DFT results

With r2SCAN+rVV10, we obtain for ordered HgTe0.75Se0.25 (P-4m2, No. 115) a density of 7.89 g cm⁻³, an energy relative to competing phases of 13 meV/atom, a cohesion energy of 1.82 eV/atom and an electronic density of states at the Fermi level N(EF) of 0.01 per eV per atom.

With r2SCAN+U, we obtain for Cu3SiO4 (I-42m, No. 121) a density of 5.30 g cm⁻³ and an energy relative to competing phases of 104 meV/atom.

With r2SCAN+U, we obtain for SrMgMn(PO4)2 (P-1, No. 2) a density of 3.77 g cm⁻³ and an energy relative to competing phases of 15 meV/atom.

With r²SCAN, we obtain for FeRhS4 (P21/c) a density of 5.54 g cm⁻³, an energy relative to competing phases of 64 meV/atom, a cohesion energy of 4.13 eV/atom and an electronic density of states at the Fermi level N(EF) of 0.46 per eV per atom.

Calculations on Bi5Ir2O12 (C2/m, No. 12) with r²SCAN yield a density of 9.79 g cm⁻³, an energy relative to competing phases of 47 meV/atom, a cohesion energy of 4.27 eV/atom and an electronic density of states at the Fermi level N(EF) of 0.24 per eV per atom.

Calculations on MgNiBr4 (C2/m, No. 12) with r2SCAN+rVV10 yield a density of 4.47 g cm⁻³, an energy relative to competing phases of 12 meV/atom and a cohesion energy of 3.28 eV/atom.

With r²SCAN, we obtain for Al3Si (Pm-3m, No. 221) a density of 2.95 g cm⁻³, an energy relative to competing phases of 155 meV/atom, a cohesion energy of 3.71 eV/atom and an electronic density of states at the Fermi level N(EF) of 0.36 per eV per atom.

With r²SCAN, we obtain for CuInSnSe4 (I-4, No. 82) a density of 5.37 g cm⁻³, an energy relative to competing phases of 6 meV/atom and a cohesion energy of 3.30 eV/atom. Experimentally, CuInSnSe4 (tetragonal) has a density of 5.58 g/cm³ (calculated from X-ray cell).

Calculations on Ca3Pt4Cd8 (Fm-3m, No. 225) with PBEsol yield a density of 9.87 g cm⁻³, an energy relative to competing phases of -4 meV/atom and an electronic density of states at the Fermi level N(EF) of 0.46 per eV per atom.

With r²SCAN, we obtain for K2Ba2O3 (R-3m) a density of 4.45 g cm⁻³, an energy relative to competing phases of 35 meV/atom and a cohesion energy of 4.08 eV/atom.

With r²SCAN, we obtain for Pb5Zr2Ti3O15 (Cm, No. 8) a density of 7.84 g cm⁻³, an energy relative to competing phases of 20 meV/atom and a cohesion energy of 5.89 eV/atom.

Calculations on Sb3Se4 (C2/m) with r2SCAN+rVV10 yield a density of 5.85 g cm⁻³, an energy relative to competing phases of 95 meV/atom, a cohesion energy of 2.92 eV/atom and an electronic density of states at the Fermi level N(EF) of 0.19 per eV per atom.

With r²SCAN, we obtain for Nb6GaC4 (Cmcm, No. 63) a density of 7.85 g cm⁻³, an energy relative to competing phases of 19 meV/atom, a cohesion energy of 7.18 eV/atom and an electronic density of states at the Fermi level N(EF) of 0.35 per eV per atom.

Calculations on Sr2Pd6As5 (I4/mmm, No. 139) with r²SCAN yield a density of 7.93 g cm⁻³, an energy relative to competing phases of 33 meV/atom, a cohesion energy of 3.98 eV/atom and an electronic density of states at the Fermi level N(EF) of 0.48 per eV per atom.

With r2SCAN+U, we obtain for FeUO4 (Pca2_1, No. 29) a density of 7.77 g cm⁻³ and an energy relative to competing phases of 67 meV/atom.

With r²SCAN, we obtain for Sr4Nb5O15 (C2/m, No. 12) a density of 5.45 g cm⁻³, an energy relative to competing phases of 1 meV/atom, a cohesion energy of 6.54 eV/atom and an electronic density of states at the Fermi level N(EF) of 0.21 per eV per atom.